DFT results

At the GW (G0W0 from r²SCAN) level, a neutral Se-on-Pb antisite defect in GeLi₂PbS₃Se (Cm) (32-atom cell) shows a computed widest gap near the Fermi level of 2.607 eV and a computed gap between filled and empty levels of 2.607 eV.
According to HSE06, Au₂In₃Sb (P-4m2) has a density of states within about 0.4 eV of the Fermi level of 0.321 states/eV per atom.
According to r2SCAN, Au₄Ca₅Pd (P4/mmm) has a lattice constant a of 3.581 Å, a lattice constant c of 17.94 Å, a density of 7.900 g/cm³, a mean distance to the nearest neighbour of 3.095 Å and a shortest distance between two atoms of 3.054 Å.
According to r2SCAN, the Bi₂MgNi₂Zr (110) surface (I-42d) (8.7 Å film) has a mean distance to the nearest neighbour of 2.584 Å, a distance between the film's outermost nuclei of 7.053 Å and a shortest distance between two atoms of 2.431 Å.
At the HISS level, the CuHgIS (010) surface (Pna2₁) (12.5 Å film) shows an ionization potential of 6.41 eV.
At the LAK level, Mo₅TaW₂ (P4₂/mmc) shows a density of states within about 0.4 eV of the Fermi level of 0.429 states/eV per atom.
According to MACE-MPA-0 (machine-learned potential), Ba substituting for Na in NaLaOsH6 (F-43m) (1 in 8) has a substitution energy of 0.28 eV.
According to r2SCAN, AgGe₃Sr (I4mm) has a lattice constant a of 4.566 Å, a lattice constant c of 10.52 Å, a density of 6.260 g/cm³, a mean distance to the nearest neighbour of 2.771 Å and a shortest distance between two atoms of 2.572 Å.
According to r2SCAN, a neutral vacant O site in quadruple perovskite AgCu₃O₁₂V₄ (40-atom cell, from the pure elements) (remark: doubtful: the cells may be in different spin or electronic states, so their differences needn't come from the stated change) has a formation energy of 2.68 eV.
According to HSE06, a neutral Hf-on-Ir antisite in ScHfIrPd (F-43m) (32-atom cell) has a density of states within about 0.4 eV of the Fermi level of 0.605 states/eV per atom.
At the PBEsol level, a Pb dopant on an In site (site 1 of 2) in CuIn₃Sc₁₂ (P4/mmm) (1 in 6) (remark: doubtful) shows a density of states within about 0.4 eV of the Fermi level of 1.264 states/eV per atom and a net spin moment of the cell of 9.472 μB.
At the HSE06 level, a Co dopant on an Ir site (5-fold site) in GeIr₂LaSn (Cmme) (1 in 12) shows a density of states within about 0.4 eV of the Fermi level of 0.455 states/eV per atom.
According to r2SCAN, BGaIn₂Sb₄ (Pmm2) has a lattice constant a of 4.290 Å, a lattice constant b of 8.604 Å and a lattice constant c of 6.254 Å.
According to r2SCAN, PdS₈Ti₄ (C2/m) has a density of states within about 0.4 eV of the Fermi level of 0.334 states/eV per atom.
At the rMS-RPBEl level, Y substituting for Ag in chalcopyrite AgGaS2 (I-42d) (1 in 16) (remark: doubtful: the moment doesn't fit the electron count, so bands are partly filled on this k-mesh) shows a computed widest gap near the Fermi level of 1.279 eV and a computed gap between filled and empty levels of 0.000 eV. Experimentally, undoped AgGaS2 (I-42d) has a band gap of 2.62 eV (298 K).
According to LAK, GeMo₂SiV₁₂ (Fm-3) has a density of states within about 0.4 eV of the Fermi level of 0.839 states/eV per atom.